At the DFT-LDA level, ZnMg₂S₂Se (#36) shows an electron band mass of 0.19 m₀.
At the r²SCAN level, WNi₃TiHf (#160) shows a density of 11.49 g/cm3, an average nearest-neighbor distance ⟨d_NN⟩ of 2.577 Å, a cell length a of 4.926 Å, a c of 12.09 Å, a mean Ni–neighbor distance (6 nearest neighbors) of 2.464 Å and a mean W–neighbor distance (6 nearest neighbors) of 2.466 Å.
At the HSE06+D3 level, tellurium disulfide (#166) ((0001)-plane biaxial strain: -3%, cell clamped out of plane) shows a lowest zone-centre optic mode frequency (negative when imaginary) of -30.79 cm^-1.
At the HSE level, ZnInMgSr (#160) shows a volume of 28 Å3/atom.